Calculated properties

At the MACE-MPA-0 (machine-learned potential) level, Cd2 Sr1 Te4 Y1 in Imma (Imma-ordered, unlike-pair fraction 62%) shows a G_VRH of 15.88 GPa, a Young's modulus (Voigt–Reuss–Hill average) of 41.89 GPa, a largest normal-mode wavenumber at the simulation cell's Brillouin-zone center of 141.2 cm⁻¹, an energy relative to the P2/m ordering of 5.072 meV atom⁻¹, a Poisson's ratio from the Hill-averaged bulk and shear moduli of 0.319 and an aggregate compressional wave velocity VP of 3.182 km s⁻¹.
At the LDA level, ordered Cd0.75Hg0.25Se in R3m shows a G_VRH of 13.43 GPa, a Young's modulus (Voigt–Reuss–Hill average) of 37.68 GPa, an elastic stiffness constant C11 of 91.08 GPa, an elastic stiffness constant C12 of 57.23 GPa, an elastic stiffness constant C13 of 49.71 GPa and an elastic stiffness constant C33 of 88.59 GPa.